First-principles data

HISS gives a pair made of H in an interstitial position and H in an interstitial position (Hᵢ–Hᵢ) in monoclinic HfO₂ (P2₁/c, no. 14) (overall spin moment 1 μB when the defect charge is -1, 0 μB when it is -2, metastable arrangement when it is -1) (remark: one charge is never the lowest (negative U); it has rearranged away from the named sites; the pair isn't bound at some charges) a mass-weighted atomic displacement between the relaxed -1 and -2 charge states of 3.70 amu^½ Å and a maximum atomic displacement between charge states -1 and -2 of 0.58 angstrom.

r²SCAN+rVV10 gives the ligand transfer F* + B(CH3)3 → CH3* + BF(CH3)2, which hands CH3 to a top Hf atom (originally bonded to 6 F) on (100) facet of HfF₄ (surface area of 1.52 nm² per cell) (remark: not checked against measurements) a reactant adsorption energy before reaction (negative means binding) of -0.42 eV, a reaction energy from the separated reactants to the separated products of 0.70 eV, a reaction energy to the adsorbed products, referenced to the separated reactants, excluding desorption of -0.18 eV and an energy change on desorption of the gaseous product of 0.88 eV.

LAK predicts that Pt2CuIn (P4/mmm) (r2SCAN structure) has a ⟨vF⟩ of 8.59 ×10⁵ m/s.

a collision-limit estimate on CCSD(T)//PBE0-D3(BJ) gives the gas-phase reaction ZrEt → Zr + Et (remark: not checked against measurements; a ground state's spin is unsure; spin-orbit coupling is treated only roughly) a log10 of an upper bound on the high-pressure rate constant in s⁻¹ at 200 °C of -8.7, a log10 of an upper bound on the high-pressure rate constant in s⁻¹ at 300 °C of -4.3 and a log10 of an upper bound on the high-pressure rate constant in s⁻¹ at 400 °C of -1.2.

ωB97M-V//ωB97X-D3(BJ) gives the gas-phase dissociative electron attachment e⁻ + PdCpF → PdCp⁻ (rearranged) + F (remark: not checked against measurements; a ground state's spin is unsure) a thermochemical threshold at 0 K of 2.37 eV.

DFT (PBEsol) predicts that Mg and Ta co-doped wurtzite GaN (25% and 12.5% of cation sites, respectively) (fully relaxed, single Ga₃₀Mg₁₂Ta₆N₄₈ SQS, single domain) (remark: not checked against measurements) has a C11 of 267 GPa, a C12 of 117 GPa, a C13 of 98 GPa, a C33 of 245 GPa and a C44 of 71 GPa.

r2SCAN meta-GGA gives an In atom (bonded to 6 O at 2.06 to 2.41 Å) in amorphous oxide with a metal composition of In:Ga:Zn = 4:1:1 (melt-quench model no. 1, without defects) (remark: such values missed their lab check, which had only other elements; a learned potential made the glass) an indium-115 quadrupolar coupling C_Q of 317 MHz and a ηQ of 0.76.

ωB97X-D3(BJ) gives the gas-phase reaction Al(CH₃)₃ + CH₃OH → Al(CH₃O)(CH₃)₂ + CH₄ an entropy of reaction at 298 K and 1 bar of -19.8 J/(mol K) and a change in zero-point energy on reaction of 1.9 kJ/mol.

transition-state theory on rev-vdW-DF2//r²SCAN+rVV10 predicts that tricarbonyl(1,3-cyclohexadiene)ruthenium adsorbed on a-Al₂O₃ (7.2 OH/nm²) (A = 1.11 nm² per cell) (remark: not checked against measurements; one patch of a glass that a learned potential made; the slab has a lower form) has an Arrhenius activation energy for molecular desorption (250 °C) of 0.68 eV, a log10(k_des/s⁻¹) for molecular desorption at 150 °C of 10.2, a log10(k_des/s⁻¹) for molecular desorption at 250 °C of 11.8 and a log10(k_des/s⁻¹) for molecular desorption at 350 °C of 12.8.

DFT (PBEsol) predicts that a Zn dopant on an Al site (Zn_Al) in cubic AlAs (defect charge of -1) has a shortest Zn–As distance around Zn (×4) of 2.44 angstrom and a stretching force constant between zinc and each of its 4 nearest arsenic atoms of 4.5 eV/Å².

r²SCAN+rVV10 gives Sc in place of Al at the 180° domain wall on (10-10) in wurtzite AlN (the zigzag inversion boundary IDB*, at -2% biaxial strain across the polar axis, charge 0, one defect per 92 Å² of wall, wall moving held flat) (remark: not checked against measurements) a barrier to the wall stepping through the defect in the more favourable direction of 3.874 eV, a barrier to the wall stepping through the defect in the less favorable direction of 3.931 eV, a maximum cumulative energy rise as the domain wall passes the defect, easier direction of 3.937 eV, a ΔE_barrier for the DW to pass the defect, overall, harder direction of 3.959 eV and an energy barrier for moving the defect-free domain wall over the same wall area of 3.814 eV.

ωB97X-D3(BJ) predicts that gaseous MoF(NH2)⁻ (quartet, anion of: amidofluoromolybdenum) (remark: a ground state's spin is unsure) has a Mo partial atomic charge (Hirshfeld) of -0.24 e, a F partial atomic charge (Hirshfeld) of -0.42 e, a stockholder (Hirshfeld) charge on the amido ligand of -0.34 e, a Hirshfeld spin on Mo of 2.90, a Hirshfeld spin on F of 0.06 and a Hirshfeld spin population of the amido group of 0.04.

rev-vdW-DF2 gives the band of the umbrella of SiH3 bonded to Ge (one mode per cell) at the reacting site after the step SiH3CH3(g) → SiH3* + CH3* (at neighbouring atoms of two dimers in one row (bare Ge and bare Ge)) on Si(001)-2×1 with all other surface sites capped by H (in-plane cell area of 2.4 nm²) (remark: not checked against measurements; the product may have lower forms) an infrared band strength per cell for out-of-plane polarisation of 120 km/mol.

harmonic transition-state theory on r²SCAN+rVV10//rev-vdW-DF2 predicts that the surface reaction MoO₂Cl₂(ads) + SiCl₃(ads) → MoO₂Cl(ads) + SiCl₄(ads) on Si-terminated tetragonal MoSi₂(112) (remark: the same calculation in rev-vdW-DF2 missed its lab check on barriers; further bonds break past the saddle) has a log10(kf/s⁻¹) at 200 °C, per site at unit coverages of -3.9, a log10(kf/s⁻¹) at 300 °C, per site at unit coverages of -1.1 and a log10(kf/s⁻¹) at 400 °C, per site at unit coverages of 0.9.

DD-RSH-CAM predicts that a Co dopant on a Ge site (Co_Ge) in zincblende GeSi (F4̄3m, no. 216) has a nearest-neighbour distance dNN of Co (neighbour: Si), charge 0 of 2.41 angstrom, an off-center displacement of Co (charge state 0) of 0.03 angstrom, a nearest-neighbour distance dNN of Co (neighbour: Si), charge -1 of 2.37 angstrom, an off-center displacement of Co (charge state -1) of 0.02 angstrom, a nearest-neighbour distance dNN of Co (neighbour: Si), charge -2 of 2.36 angstrom and an off-center displacement of Co (charge state -2) of 0.02 angstrom.

r²SCAN-D4//ωB97X-D3(BJ) predicts that the gas-phase dissociative ionization e⁻ + CoCl(tmeda) → CoCl⁺ + tmeda + 2 e⁻ (tmeda: tetramethylethylenediamine) (remark: not checked against measurements) has a thermochemical threshold at 0 K of 11.04 eV.

rev-vdW-DF2 gives Si₂H₆(ads) on HfSi(210) (Si-term., b < c < a) a closest Si(ads)–Hf(surf) contact of 2.76 angstrom, a closest H(ads)–Hf(surf) contact of 1.97 angstrom, a maximum Si-H bond length within the adsorbate of 1.65 angstrom and an intra-adsorbate Si–Si bond length of 2.38 angstrom.

rev-vdW-DF2//r²SCAN+rVV10 predicts that HfF₄ on non-crystalline SiO₂ with 4.1 F per nm² (molecularly adsorbed at 0.69 per nm²) (remark: not checked against measurements; one small patch, and a learned potential made the glass; the surface is metastable, as it has a lower form) has an adsorption energy E_ads (negative = exothermic) of -0.36 eV.

scalar-relativistic r²SCAN predicts that the Se–Mo pair (neutral atoms, isolated) (energetically lowest electronic state obtained) has an energy spacing of the two most stable electronic configurations identified at an interatomic distance of 0.3 Å of 0.86 eV, an energy spacing of the two most stable electronic configurations identified at an interatomic distance of 0.45 Å of 0.35 eV, an energy spacing of the two most stable electronic configurations identified at an interatomic distance of 0.5 Å of 0.60 eV, an energy spacing of the two most stable electronic configurations identified at an interatomic distance of 0.6 Å of 0.72 eV, an energy spacing of the two most stable electronic configurations identified at an interatomic distance of 0.7 Å of 0.86 eV and an energy spacing of the two most stable electronic configurations identified at an interatomic distance of 0.8 Å of 0.54 eV.

r2SCAN meta-GGA gives Cl substituting for Si at the coincidence interface of B20 CoSi(001) with Ti(0001) (substituting for Si on the interface plane, one solute atom per 1.15 nm², matched at 6:15 surface cells, rotated by 0°, Ti strained by 3.4% and -0.5%) (remark: not checked against measurements; an idealized interface, with no sites tried inside the Ti; the partner has distorted; a lower structure may exist; a lower, rearranged form isn't counted; the host has moments that may be an artifact; the interface was relaxed in a higher electronic state; the solute relaxes over 1 Å off that site) a segregation energy from substitutional solution in the CoSi bulk (negative when the solute is bound) of -2.59 eV.

r²SCAN+rVV10 gives the etch step HF(g) → F (on 3 Ta) + H (on 3 Ta) (HF breaking its H-F bond) on bare Ta(110) (1.23 nm² cell) (remark: not checked against measurements; no saddle was found) an activation barrier from the start of the path of 0.00 eV.

r²SCAN + transition-state theory predicts that V_O in amorphous Ga-Zn-O (Ga:Zn = 1:5 at. ratio) (150-atom supercell, sample 7) (remark: a learned potential made the glass; not checked against measurements; corrected for the glass's own relaxation) has an Ea from an Arrhenius fit of the defect diffusivity over 100–400 °C, charge state +2 of 1.33 eV and a log10 of the diffusion pre-exponential factor D0 in cm²/s, charge state +2, 100 to 400 °C of -1.4.

r²SCAN+rVV10 with PBEsol's Born charges and ε∞ predicts that anatase TiO₂ co-doped with 1 Be and 2 Ta on Ti sites per 16 formula units (minimum-energy configuration among those examined, no residual stress, sp. gr. P1, anatase parent-cell axes (a ≤ b), monodomain at constant strain and 0 K) (remark: this method missed its lab check; the cell is polar, so this may be a frozen ferroelectric's response) has a secant permittivity along b between ±1 MV/cm of 58.3, an induced polarization ΔPb at 1 MV/cm (E ∥ b, polarity with the weaker response) of 5.05 μC cm⁻², a stored energy density at 1 MV/cm along the b axis for the stiffer field polarity of 2.50 J/cm³, a P_ind along b at 1 MV/cm (softer field polarity) of 5.09 μC cm⁻² and an energy stored per unit volume in a 1 MV/cm field along the softer of the ±b directions of 2.51 J/cm³.

PBE0-D3(BJ)//ωB97X-D3(BJ) gives gaseous YCl3(AsH3) (name: (arsine)trichloroyttrium) (remark: not checked against measurements) an ionisation energy (vertical) of 10.45 eV, an adiabatic IE of 9.44 eV, a vertical electron affinity of 0.52 eV, an AEA of 1.08 eV and a vertical detachment energy of the anion of 1.49 eV.